{"compound": "Rh(CH3)(PF3)2 adsorbed on Al/Rh-terminated RhAl(110)", "method": "rev-vdW-DF2", "d(Rh_ads–Al_surf), shortest [Å]": 2.49, "minimum Rh-Rh bond length between adsorbate and surface [Å]": 2.82, "Rh-C bond length of the adsorbed species [Å]": 2.20, "maximum Rh-P bond length within the adsorbate [Å]": 2.20, "maximum F-P bond length within the adsorbate [Å]": 1.59}